First-principles data

[r2SCAN] (010) CdHg4S2Se3 surface [Imm2], 8.5 Å thick film: mean nearest-neighbor separation = 2.549 Å, film thickness (nucleus to nucleus) = 7.127 Å, shortest interatomic contact = 2.474 Å
[r2SCAN] CuAlF6 [R-3], (11-20) surface, 4.8 Å film: surface energy = 0.88 J/m²
[HSE06] Au5Ag2 [P-1], neutral point defect V_Au (next to 3 Ag and 9 Au), 28-atom simulation cell: electronic density of states near the Fermi level (within about 0.4 eV) = 0.229 states/eV per atom
[r2SCAN+rVV10] Ti4SnBiN2 [P-6m2], neutral point defect V_Ti (site 1 of 2), 32-atom simulation cell: electronic density of states near the Fermi level (within about 0.4 eV) = 0.598 states/eV per atom
[r2SCAN] Mg7TiH16 [Fm-3m]: electronic density of states near the Fermi level (within about 0.4 eV) = 0.051 states/eV per atom, largest local magnetic moment (spin contribution) = 0.940 μ_B
[r2SCAN] Ba3MoO6 [C2/m]: E_form = -2.79 eV per atom
[vdW-DF-C09] (11-20) MgLaNi2Ga2 surface [P-3m1], 6.3 Å thick film: electronic density of states near the Fermi level (within about 0.2 eV) = 0.836 states/eV per atom
[PBEsol] hafnium monosulfide (HfS) [I4_1md], (110) face, 17.9 Å thick film: surface energy = 1.85 J/m²
[PBEsol] Rh5CoAl4, (110) surface slab, ~8 Å thick, outermost Al replaced by Ga: work function Φ = 4.84 eV
[r2SCAN+D3(BJ)] MgPtPdAg [Pmmm], neutral point defect Pd_Mg, 32-atom simulation cell: electronic density of states near the Fermi level (within about 0.4 eV) = 0.418 states/eV per atom
[MACE-MPA-0 (machine-learned potential)] Hf3NbAl2C2 [P3m1]: single-crystal elastic constant C44 = 96.59 GPa, ν_VRH = 0.242, polycrystalline longitudinal sound velocity = 5.462 km s⁻¹, polycrystalline transverse sound velocity = 3.187 km s⁻¹, Debye characteristic temperature from elastic data = 416.2 K
[r2SCAN] (001) VCr3 surface [Cmcm], 6.0 Å thick film: surface energy = 3.54 J/m²
[TM] ZrPtSi [P6_3mc], neutral point defect V_Pt, 36-atom host supercell, chemical potentials taken from the elemental phases (remark: doubtful: it includes the strain energy of another functional's geometry): energy of formation = 2.69 eV
[r2SCAN] 2H-BaNiO3 [P63/mmc], As substituting for Ni, 1 in 6 (remark: doubtful): substitution energy = -1.06 eV
[PET-OMAD-S (machine-learned potential)] (100) Ga4AlP4As surface [I-4m2], 5.8 Å thick film: surface energy = 0.89 J/m²
[OFR2] Ga2AlN3 [C222_1], neutral point defect V_Ga (site 1 of 2), 48-atom host supercell, chemical potentials taken from the elemental phases (remark: doubtful: it includes the strain energy of another functional's geometry): energy of formation = 7.19 eV
[PBEsol] (110) WRuGe2 surface [Fm-3m], 4.3 Å thick film: work function Φ = 4.74 eV
[HSE06] Ti5NiGa4 [P4/mmm], (110) surface, 7.8 Å film (remark: doubtful): electronic density of states near the Fermi level (within about 0.2 eV) = 0.706 states/eV per atom
[HSE06] MnCr2GeSe6 [R3], neutral point defect V_Cr (site 1 of 2), 30-atom simulation cell: electronic density of states near the Fermi level (within about 0.4 eV) = 0.250 states/eV per atom, spin polarisation near the Fermi level = 35.26 %, total spin moment ms of the cell = 26.21 μ_B, largest local magnetic moment (spin contribution) = 4.378 μ_B
[r2SCAN+D3(BJ)+SOC] CdClI [P2_1/m], freestanding sheet, thickness 1 layer: cleavage energy Ecl = 0.16 J/m²
[PET-OMat-S (machine-learned potential)] Zr2TiCN2 [P3m1], Ta substituting for Zr (next to 3 C and 3 N), 1 in 8: substitution energy = 0.90 eV
[PBEsol] (010) BaMg2S3 surface [Immm], 10.3 Å thick film: surface energy = 0.47 J/m²
[PBEsol] (101) Sm2BiO2 surface [I4/mmm], 11.3 Å thick film (remark: doubtful): electronic density of states near the Fermi level (within about 0.2 eV) = 3.227 states/eV per atom
[LDA] (110) HfTiAuCu surface [P4mm], 9.3 Å thick film: work function Φ = 4.17 eV